Calculated properties

Within a collision-limit estimate on CCSD(T)//PBE0-D3(BJ), the gas-phase reaction Ir(Me-amd)(chd) → Ir(Me-amd) + chd (Me-amd: N,N'-dimethylacetamidinato, chd: 1,3-cyclohexadiene) (remark: not checked against measurements) is found to have an upper bound on log10(k∞/s⁻¹) at 200 °C of -25.6, an upper bound on log10(k∞/s⁻¹) at 300 °C of -17.5 and an upper bound on log10(k∞/s⁻¹) at 400 °C of -11.8. Within r2SCAN ΔSCF on r2SCAN+rVV10 geometries, an N atom (bonded to 2 H and N, and to Hf of the surface; donating an H bond to O) of intact adsorbed N2H4 on clean ($\bar{1}$11) face of HfO$_2$ in the monoclinic phase (coverage 0.76 × 10¹⁴ cm⁻²) (remark: not checked against measurements) is found to have a chemical shift ΔE$_b$ of the nitrogen 1s binding energy relative to nitrogen bonded to 2 hydrogen atoms and to nitrogen in N$_2$H$_4$ vapour of 0.57 eV, an initial-state contribution to the N 1s core-level shift relative to N bonded to 2 H and N in gas-phase N$_2$H$_4$ of 2.55 eV and a final-state contribution to the N 1s core-level shift relative to N bonded to 2 H and N in gas-phase N$_2$H$_4$ of -1.98 eV. Within rev-vdW-DF2, the reaction Rh(Me-amd)* → Rh* + Me-amd* on Si-terminated MnP-type RhSi(011) (axes b < a < c) (Me-amd: N,N'-dimethylacetamidinate) (remark: this method missed its lab check) is found to have an intrinsic activation energy of the surface step, from the adsorbed reactant of 0.69 eV. Within scalar-relativistic r2SCAN, a neutral He atom interacting with a neutral Zn atom in vacuum (lowest state identified, negative values mean the zinc end is negative) is found to have a μ at 1.2 Å separation of -3.85 D, a μ at 1.3 Å separation of -3.56 D, a μ at 1.4 Å separation of -3.23 D, a μ at 1.5 Å separation of -2.89 D, a μ at 1.6 Å separation of -2.55 D and a μ at 1.8 Å separation of -1.92 D. The reaction N-H* + MoCl5 → N-MoCl4* + HCl on α-cristobalite SiO2(101) with 4.9 NH2 per nm² (1.63 nm² cell, gas at 10 Pa) was studied in transition-state theory on r2SCAN+rVV10 (remark: this method missed its lab check on sticking probabilities; the adsorbed by-product has given its proton to another atom; the slab has a lower form; the surface is metastable, as it has a lower form), where its log10 of the net rate per site in s⁻¹ at 150 °C, ignoring competing reactions equals 4.1, its log10 of the net rate per site in s⁻¹ at 250 °C, ignoring competing reactions equals 4.1, its log10 of the net rate per site in s⁻¹ at 350 °C, ignoring competing reactions equals 4.1 and its log10 of the net rate per site in s⁻¹ at 450 °C, ignoring competing reactions equals 4.0. Zn-Hf co-doped wurtzite GaN with 4.17% Zn and 4.17% Hf on the cation sites (fully relaxed, one Ga$_{44}$Zn$_2$Hf$_2$N$_{48}$ SQS, uniform switching through the layered hexagonal (P6_3/mmc) structure) was studied in r2SCAN+rVV10, where its volume per cation site (TS) equals 22.49 Å^3, its saddle-point c/a ratio equals 1.417 and its computed band gap (at the transition state) equals 1.8 eV. a T-phase (P4mm) PbTiO$_3$ (001) layer between two grounded Pt (001) contacts (17 cation planes thick, ending in PbO, fcc Pt strained to fit the film, abrupt single-domain model, with Sr in place of all the outermost cations at its top interface, polarized away from the top interface, at the interface that the polarization points toward) was studied in r2SCAN+rVV10 (remark: not checked against measurements), where its number of contacts from film Pb to electrode Pt, normalized by interface area equals 6.6 per nm², its shortest distance from a film lead atom to an electrode platinum atom equals 2.67 Å and its average Pb–Pt contact length (Pb in the film, Pt in the electrode) equals 2.67 Å. Within scalar-relativistic CCSD(T), a neutral Ne atom interacting with a neutral Tl atom in vacuum (lowest electronic state found, head-on collision, vs. center-of-mass energy) (remark: not checked against measurements; lacks spin-orbit coupling, which matters here) is found to have a minimum interatomic separation R$_{min}$ in a collision at 1 eV of 2.156 Å, a minimum interatomic separation R$_{min}$ in a collision at 3 eV of 1.863 Å, a minimum interatomic separation R$_{min}$ in a collision at 10 eV of 1.555 Å, a minimum interatomic separation R$_{min}$ in a collision at 30 eV of 1.293 Å and a minimum interatomic separation R$_{min}$ in a collision at 100 eV of 1.015 Å. Within r2SCAN, Ta on Pb's site in Pb2ZrTiO6 (space group R3m) (on the 3a site with 9 O neighbours at a mean 2.77 Å) (remark: this charge state isn't settled) is found to have a minimum Ta–O interatomic distance in charge state +3 of 1.89 Å, a Ta off-site displacement, q = +3 of 0.77 Å, a minimum Ta–O interatomic distance in charge state +1 of 1.94 Å and a Ta off-site displacement, q = +1 of 1.58 Å. Within LAK on r2SCAN geometries, an O atom (bonded to 2 In and 1 Ga; 2.34 Å from the defect) at interstitial H (charge +1; as a hydroxyl; nearest metals Ga at 2.4 Å, In at 2.7 Å, Ga at 2.8 Å, Ga at 3.0 Å and In at 3.2 Å) in amorphous In-Ga mixed oxide with a molar In-to-Ga ratio of 2:1 (remark: such values missed their lab check; a learned potential made the glass) is found to have a NQCC C_Q for ¹⁷O of 4.78 MHz. Within PBE0-D3(BJ), gaseous TaCl5(NH3) is found to have a μ of 4.26 D, an energy of the highest occupied molecular orbital of -8.49 eV, a computed HOMO-LUMO energy gap of 5.26 eV, a ZPE correction to the electronic energy of 120.4 kJ/mol, a standard molar entropy at 298 K of 441 J/(mol K) and a strongest IR band position (harmonic) of 356 cm-1. Within r2SCAN on HSE06 geometries, C on Si's site next to interstitial H in 4H-SiC (space group P63mc) (4H polytype, charge 0, spin 1/2, on the hexagonal site of Si, about Cs symmetry, nucleus: Si with 4 C at 1.88 to 1.90 Å, 2.62 Å from the atom with the most spin, mean of 2 alike) is found to have a spin-up minus spin-down electron count in the atom's Voronoi cell of 0.034 electrons. B$_\text{Mg}$ in magnesia (MgO) (space group Fm$\bar{3}$m, cubic) was studied in HSE06 (remark: this method missed its lab check on levels), where its E$_{ZPL}$ (hole capture, initial charge 0) equals 5.71 eV, its reorganization energy for hole capture by the q = 0 defect equals 1.93 eV, its average phonon energy ⟨ħω⟩ for hole trapping at a defect of charge 0 equals 84 meV, its lower limit of the Huang-Rhys parameter for hole capture at q = 0 equals 22.9, its classical barrier ΔE$_b$ for non-radiative hole capture in the 0 charge state equals 1.84 eV and its photoluminescence peak energy for radiative recombination of a valence-band hole with the defect in charge state 0 equals 3.77 eV. C$_2$H$_2$/Cu(111), clean surface (molecular adsorption, coverage 1.14 nm⁻²) was studied in RPBE (remark: the same calculation in r2SCAN+rVV10 missed its lab check), where its adsorption energy (negative if bound) equals -0.83 eV. Within LAK on r2SCAN geometries, a Zn atom (bonded to 4 O; 3.37 Å from the defect) at an O vacancy holding one H (charge +1; as H on metal; the missing O was bonded to 1 Ga and 2 Zn; nearest metals Zn at 1.9 Å, Zn at 2.1 Å, Ga at 2.1 Å, Zn at 2.8 Å and In at 3.3 Å) in InGaZnO$_4$ (amorphous) (remark: such values missed their lab check; a learned potential made the glass; includes a lasting rearrangement of the glass; the sign means little, as η is near 1) is found to have a C_Q (e²qQ/h) of ⁶⁷Zn of 20.9 MHz. the transition state of the gas-phase reaction HfCpCl3 + SiH(OSiH3)3 → HfHCpCl2 + SiCl(OSiH3)3 (singlet path; second reactant: a molecular model of a hydride; surface modeled: silica) was studied in ωB97X-D3(BJ) (remark: another of the model's groups binds in the highest saddle, which may lie too low), where its d(Si–Cl) of the forming bond equals 2.30 Å and its forming-bond Si-Cl Mayer BO equals 0.68. Within DD-PBE0, one added water molecule (whole or as two hydroxyls) in amorphous In-Ga oxide (In:Ga = 1:2) (remark: a learned potential made the glass; not checked against measurements, and a related check on crystals missed) is found to have a standard deviation over sites beside voids of the energy as two hydroxyls less that as the whole molecule of 0.52 eV. Within rev-vdW-DF2, solid W(C4H6)(C5H5)(allyl) (C4H6 has SMILES C=CC=C) (molecular crystal, SG P21/c, 4 f.u./primitive cell, hypothetical packing modeled on the Mo analog) is found to have a calculated density of 2.308 g cm⁻³ and a unit cell dimension along the unique axis of 7.374 Å. Ta$_\text{Zn}$ in zincite (zinc(II) oxide) (charge state +3, free-carrier scattering neglected, defect concentration 1 × 10²⁰ cm⁻³, directionally averaged) was studied in r2SCAN + T-matrix and Boltzmann transport (remark: this method missed its lab check on dopants that give free carriers; the defect's scattering is probably a little low), where its κ$_L$ (300 K, boundary MFP 20 nm) equals 7.38 W m⁻¹ K⁻¹, its κ$_L$ (300 K, boundary MFP 100 nm) equals 11.3 W m⁻¹ K⁻¹ and its κ$_L$ (300 K, boundary MFP 1000 nm) equals 15.2 W m⁻¹ K⁻¹. Within scalar-relativistic CCSD(T), an isolated pair of neutral Ca and Xe atoms (lowest electronic state found, relative to the separate atoms) (remark: not checked against measurements) is found to have an interaction energy at a separation of 3.5 Å of 0.201 eV, an interaction energy at a separation of 3.75 Å of 0.118 eV, an interaction energy at a separation of 4 Å of 0.065 eV and an interaction energy at a separation of 4.4 Å of 0.019 eV. the surface reaction CoH(PF$_3$)$_2$_ads → Co(PF$_3$)$_2$_ads + H_ads on single-crystal Co(0001) was studied in rev-vdW-DF2 (remark: this method puts whole depositions too far uphill; a bond is so stretched that an adsorbate may be little more than its pieces; a ligand is bound by another atom than usual), where its reaction energy at infinite separation of the adsorbed species equals -0.36 eV. Within r2SCAN+rVV10, yttrium-doped wurtzite Al$_{0.75}$Sc$_{0.25}$N (16.7% of cation sites) ((0001) film, equibiaxial strain +1%, one SQS realization, cell contents Al$_{28}$Sc$_{12}$Y$_8$N$_{48}$) is found to have a mean atomic charge of Al from Bader analysis of 2.48 e, a mean atomic charge of Y from Bader analysis of 1.97 e, a mean atomic charge of Sc from Bader analysis of 1.89 e and a mean atomic charge of N from Bader analysis of -2.25 e. Within r2SCAN, an O atom (bonded to 3 In and 1 Zn; 3.01 Å from the defect) at an O vacancy (charge 0; the missing O was bonded to 1 In and 3 Zn; nearest metals Zn at 1.4 Å, Zn at 1.8 Å, Zn at 1.9 Å, In at 2.3 Å and Zn at 3.0 Å) in amorphous In-Zn mixed oxide with a molar In-to-Zn ratio of 1:1 (remark: not checked against measurements; a learned potential made the glass; with the core hole its sign may differ) is found to have an initial-state O 1s core-level shift (CLS) from the mean O binding energy in the defect-free film of -0.52 eV and a ΔE$_B$(O 1s, initial state) with respect to the same site in the defect-free cell of 0.09 eV. Within PW6B95-D3(BJ)//ωB97X-D3(BJ), the gas-phase reaction H2O + cyclo[OSiH2OSiH2OSiH2OSiH2] → HOSiH2OSiH2OSiH2OSiH2OH (second reactant: a molecular model of a siloxane ring of four Si; surface modeled: silica) (remark: not checked against measurements) is found to have an enthalpy change from reactants to products at 298 K of -6.6 kJ/mol. an adatom of lanthanum on the (101)-oriented surface of ThSi$_2$-type LaSi$_2$ terminated by silicon atoms (ideal bulk termination) was studied in PBEsol (remark: the same calculation in r2SCAN missed its lab check on pure metals' adatoms; its lowest form is Si vacancy plus Si adatom plus La adatom; a lower path may exist; a lower form of the defect may exist; another, rearranged cut of this plane is lower; this ideal face wouldn't be stable in equilibrium), where its energy barrier for migration transverse to [010] from the lowest metastable minimum on the path equals 1.77 eV and its transition-state energy relative to the unreconstructed defect for migration perpendicular to [010] equals 1.53 eV. Within rev-vdW-DF2, acac adsorbed on Mo(321) (acac: acetylacetonate) is found to have a shortest C–Mo bond length between adsorbate and surface of 2.27 Å, a shortest O–Mo bond length between adsorbate and surface of 2.06 Å, a longest C–C bond in the adsorbed species of 1.52 Å and a length of the longest C-O bond within the adsorbed species of 1.42 Å. rutile TiO$_2$ with 1 N_O and 1 H_i per 8-f.u. cell (lowest-energy config. found, stress = 0, SG Cm, ideal rutile axes, a ≤ b) was studied in PBEsol (remark: the same calculation in PBEsol on the r2SCAN+rVV10 structure missed its lab check; its symmetry isn't settled), where its clamped-ion permittivity ε$_∞$,a equals 7.31, its ε^∞_bb equals 7.41 and its high-frequency dielectric constant along c equals 8.74. Within r2SCAN+rVV10, a shorted capacitor of polar (Pca21) Hf0.5Zr0.5O2 (111) between Ru(0001) electrodes (6 cation planes thick, ordered alloy, hcp Ru strained to fit the film, abrupt single-domain model, polarization counted from cubic fluorite, polarized from bottom to top, with one O vacancy just above cation plane 1 from the bottom (by its place in the cubic fluorite), on a site that is fourfold in the bulk, one per 45 Å², neutral cell) (remark: not checked against measurements) is found to have a relaxed vacancy–Zr nearest-neighbor distance of 2.20 Å, a relaxed vacancy–O nearest-neighbor distance of 2.05 Å and a relaxed vacancy–Hf nearest-neighbor distance of 2.32 Å. A Ga atom (neighbours O at 1.84, 1.88 and 1.89 Å; H at 1.59 Å; nearest metal Ga at 2.88 Å; 1.59 Å from the defect) at an O vacancy holding one H (charge -1; as H on metal; the missing O was bonded to 2 In and 1 Ga; nearest metals Ga at 1.9 Å, In at 2.2 Å, In at 2.5 Å, In at 3.5 Å and In at 3.7 Å) in amorphous indium gallium zinc oxide with an atomic ratio of In:Ga:Zn = 3:1:1 was studied in LAK on r2SCAN geometries (remark: such values missed their lab check; a learned potential made the glass; it may ionize in a larger cell; metals trap two of the electrons, and in HSE06 such forms are almost never as stable as charge +1), where its gallium-71 quadrupolar coupling C_Q equals 16.6 MHz and its EFG asymmetry parameter η equals 0.78. Within RPBE//r2SCAN+rVV10, the reaction benzaldehyde → C7H5O* + H* (by C-H scission, on the surface's metal atoms) on bare (100) face of TiN (supercell area of 1.16 nm²) (remark: not checked against measurements; the product is barely a minimum) is found to have a reaction energy from the separated reactants to the adsorbed products of 1.54 eV. An In atom (neighbours O at 2.08, 2.09, 2.23 and 2.37 Å; H at 1.73 Å; nearest metal Zn at 2.87 Å; 1.73 Å from the defect) at an O vacancy holding two H (charge 0; as two H on metals; the missing O was bonded to 1 In and 3 Zn; nearest metals Zn at 1.8 Å, In at 2.1 Å, Zn at 2.1 Å, Zn at 2.6 Å and Zn at 3.5 Å) in amorphous indium gallium zinc oxide with an atomic ratio of In:Ga:Zn = 1:1:2 was studied in r2SCAN (remark: not checked against measurements; a learned potential made the glass; with the core hole its sign may differ), where its initial-state In 1s core-level shift (CLS) from the mean In binding energy in the defect-free film equals 0.32 eV and its ΔE$_B$(In 1s, initial state) with respect to the same site in the defect-free cell equals 0.32 eV. SiH$_2$N(CH$_3$)$_2$(ads) → N(CH$_3$)$_2$(ads) + SiH$_2$(ads) on Mo$_3$Si(110) with Si termination was studied in harmonic transition-state theory on optB88-vdW//rev-vdW-DF2 (remark: the same calculation in rev-vdW-DF2 missed its lab check on barriers; further bonds break past the saddle), where its log10 of the forward rate constant in s⁻¹ at 200 °C equals 5.3, its log10 of the forward rate constant in s⁻¹ at 300 °C equals 6.9, its log10 of the forward rate constant in s⁻¹ at 400 °C equals 8.0 and its log10 k$_b$ (s⁻¹ per site, unit coverages) at 300 °C equals 8.8.